First-principles data

Mo2Be10C7 (space group P-3m1)
functional: DFT (r2SCAN)
E_form: -0.26 eV/atom

Na3Mn4Te6 (space group C2/m)
functional: DFT (r2SCAN)
E_form: -0.75 eV/atom

CrVS3 (space group #182)
functional: DFT (r2SCAN)
E_form: -1.08 eV/atom

Li3V2O5 (space group P-1)
functional: r²SCAN+U
E_form: -2.46 eV/atom